DFT results

When the yttrium hafnium oxide Y₃HfO₆ (P2₁/m, no. 11) is calculated with r2SCAN, the calculated least direct gap is 0.78 eV and the calculated band gap with spin-orbit coupling is 0.78 eV.
When Ga8GeSi7O28 (P1) is calculated with r2SCAN, the volume is 11.1 Å³ per atom.